Simulation summary

Ba2TeBr2 (P-3m1)
functional: r2SCAN+rVV10 shifted to the HSE06 gap
RI at 589 nm (polarization ⊥ c): 2.12
refractive index along the c axis at 589 nm: 2.08

Cu₂YLiAs₂ (No. 164)
functional: r2SCAN
average Bader volume per Li atom: 3.3 Å^3
average Bader volume per Y atom: 15.3 Å^3
average Bader volume per Cu atom: 14.8 Å^3
average Bader volume per As atom: 25.1 Å^3

AuAg₇F₁₂ (No. 71)
functional: r2SCAN
net spin magnetisation including spin-orbit coupling: 0.08 μB per formula unit

AuY₂Ge₂ (No. 12)
functional: r2SCAN
net spin magnetisation including spin-orbit coupling: 0.32 μB per formula unit